Calculations on MgCdAl4O8 in F-43m with DFT (PBEsol) yield a transverse speed of sound in a polycrystal of 4.309 km/s and an elastic Debye temperature of 664.7 K.

Calculations on Ga2AlN2As in Imm2 with PET-OMat-S (machine-learned potential) yield a shear modulus (Hill average) of 65.24 GPa, a Young's modulus (Hill average) of 164.0 GPa, a Poisson's ratio (Hill average) of 0.257, a Vickers hardness (empirical estimate) of 9.852 GPa, a longitudinal speed of sound in a polycrystal of 6.274 km/s and a transverse speed of sound in a polycrystal of 3.587 km/s.

With DFT (PBEsol), we obtain for GeMoCSn in P-4m2 a lowest optical phonon at the zone centre (negative if imaginary) of -26.84 cm⁻¹.

Calculations on Ba3SeO6 in R-3 with HSE06 hybrid DFT yield a volume of 15.7 Å³ per atom.